amorphous Ga-Zn oxide (Ga:Zn = 1:2), Ga atom (bonded to 5 O; 3.96 Å from the defect) at an O vacancy (charge +2; the missing O was bonded to 4 Zn; nearest metals Zn at 2.2 Å, Zn at 2.6 Å, Zn at 2.8 Å, Ga at 3.1 Å and Zn at 3.3 Å) / HSE06 on r²SCAN geometries (remark: such values missed their lab check; a learned potential made the glass; includes a lasting rearrangement of the glass) / ⁷¹Ga quadrupole coupling constant (C_Q) -12.5 MHz